DFT results

MgH₄O₂Cl₂ [C2/m, No. 12], +3.38% [001]/[010] shear strain by GW (G0W0 from PBE) -> calculated smallest valence-to-conduction band gap at the same k-point 8.447 eV
La₂MoN₂O₂ [P6̄m2, No. 187] by LAK -> N(E) within ~0.2 eV of EF 0.121 states/eV per atom, maximum local spin moment 1.308 μ_B